Formula & Symmetry & System & Functional & Calculated max. energy gap near E$_F$ [eV] & Calculated E$_{gap}$ (HOMO-LUMO) [eV] & measured \\
\hline
Mo$_2$S$_2$SeTe & P3m1, trigonal & - & PBEsol0 & 1.486 & 1.486 & - \\
CuIn5S4Se4 & Cmm2 & neutral O interstitial, 28-atom cell & PBE+U & 0.232 & 0.232 & CuIn5S4Se4 (phase not stated): band gap 1.3 eV (film, spray-pyrolysed) \\
MoWSe$_3$Te & P3m1, trigonal & Sb incorporated on the Mo sublattice, 1 in 4 & r2SCAN+rVV10 & 0.340 & 0.000 & - \\
alpha-GdB$_3$O$_6$ & - & Y incorporated on the Gd sublattice, 1 in 4 & LAK & 5.280 & 5.280 & - \\